* Co2ZrGa (space group P63/mmc): r2SCAN meta-GGA average QTAIM charge of Co -0.71 e, average QTAIM charge of Zr 1.55 e, average QTAIM charge of Ga -0.13 e
* LaMgAg2 (space group Fm-3m): r2SCAN meta-GGA average QTAIM charge of La 1.39 e, average QTAIM charge of Mg 1.32 e, average QTAIM charge of Ag -1.36 e
* Tb$_3$Cu$_4$Ge$_4$ (space group Immm): r2SCAN meta-GGA average QTAIM charge of Tb 1.55 e, average QTAIM charge of Cu -0.23 e, average QTAIM charge of Ge -0.93 e
* (NH$_4$)$_3$P$_3$O$_6$N$_3$H$_3$·H$_2$O (space group P2$_1$): r2SCAN+rVV10 average QTAIM charge of P 3.76 e, average QTAIM charge of O -1.50 e, average QTAIM charge of N -1.61 e, average QTAIM charge of H 0.52 e